Simulation summary

Crystal; Symmetry; Theory; Computed bandgap [eV]
Ni₃VMg₂Sb₃; Imm2, no. 44; DFT-r2SCAN; 0.40
Na₂CsSb; Pmmn, no. 59; DFT-HSE06; 0.92
MgH(BH4); P61; DD-RSH-CAM; 9.86
RhNi₃Ti₄; Im-3m, no. 229; DFT-r2SCAN; 0.00